v2-sregTM predicts that Sr2MgRhO6 (R-3) (remark: doubtful: a missing or small moment may come from starting with too little spin, or none) has a D(E) averaged from about 0.2 eV below to about 0.2 eV above E_F of 0.748 states/eV per atom.
OFR2 predicts that tetragonal CoZr4N5 (I4/m) (ferromagnetic) has a magnetic moment of 0.24 μB/atom.
hybrid DFT (HSE06) predicts that orthorhombic Th4N2Bi2SO (C222) has a longest N–neighbour distance in the first coordination sphere of 2.462 Å.
vdW-DF2 gives rhombohedral Pb4SnS5 (R-3m) a calculated lowest direct band-gap energy E_dir of 0.426 eV.
DFT-LDA gives orthorhombic CsPbIBr2 (cesium lead iodide dibromide) (Cmc21) (remark: doubtful: it includes the strain energy of another functional's geometry) a ΔE_f of -1.44 eV atom⁻¹.
r2SCAN+D3(BJ) predicts that trigonal W3NbS2Se4Te2 (P3m1) has a ΔE_f of -0.61 eV atom⁻¹.
DFT (r2SCAN) gives cubic Sn3P4 (P-43m) a bulk modulus K of 48 GPa.
HISS gives orthorhombic Ti6CrNi5 (Cmmm) a V/N of 13.3 Å^3/atom.
MACE-MPA-0 (machine-learned potential) gives tetragonal Ta2MnFeIr2Al2 (P-4m2) a bulk modulus K of 237 GPa.
In experiments on unstrained RuO2 (rutile, P42/mnm), the band gap is 0 eV (metallic, no gap). DFT (r2SCAN) predicts that rutile ruthenium(IV) oxide (applied [110]–[001] shear of +4.5%) has a calculated electronic band gap of 0.00 eV.
DFT (PBEsol) predicts that cubic Cr3Co (Pm-3n) (uniaxial strain ε = +1.6% along [001]) has a V/N of 11.0 Å^3/atom.
DFT (r2SCAN) gives CoCu7 (P-6m2) a D(E) averaged from about 0.2 eV below to about 0.2 eV above E_F of 0.561 states/eV per atom, a spin polarisation near the Fermi level of -46.08 % and a highest spin moment of any atom of 1.895 Bohr magnetons.
DFT (r2SCAN) predicts that trigonal Ni2AuCuSn4 (P-3m1) has a lattice constant a of 4.063 Å, a lattice constant c of 10.41 Å, a mass density of 9.514 g/cm3 and a mean nearest-neighbor separation of 2.586 Å.
r2SCAN+rVV10 predicts that cubic perovskite cesium cadmium fluoride (Pm-3m) has an absorption edge at α = 10 μm⁻¹ of 6.269 eV, a R at 589 nm of 5.345 %, a refractive index n (λ = 589 nm) of 1.601, a k at 589 nm of 0.000, a refractive index n (λ = 193 nm) of 1.861 and a k at 193 nm of 0.174.
optB88-vdW predicts that rhombohedral Ga7P5Sb2 (R3m) has a calculated electronic band gap of 0.00 eV.
DFT-LDA predicts that hexagonal SiP2O7 (silicon pyrophosphate) (P63/m) has a hole conductivity effective mass (directional harmonic mean) of 1.848 m₀.